Computed values

r2SCAN+rVV10 predicts that a free-standing (-111) film of 6 cation layers cut from monoclinic (P21/c) HfO2 (bare) (remark: not checked against measurements) has a surface stress σ$_{s}$ parallel to the 6.69 Å side of the cell (+ tensile, − compressive) of 3.92 N/m, a surface stress perpendicular to the 6.69 Å cell edge (tensile positive) of 2.38 N/m and an absolute shear surface stress along the 6.69 Å lattice vector of 0.09 N/m.